With r2SCAN+rVV10, we obtain for a two-dimensional crystal of TiHf2S6 [P-31m] (1-layer slab) an ionization energy of 6.52 eV.
With r2SCAN, we obtain for a (110) slab of Cs2Ga2As2O (thickness: approx. 8 Å, indexing: ordered cell, substitution: Rb for outermost Cs) an ionization energy of 3.32 eV.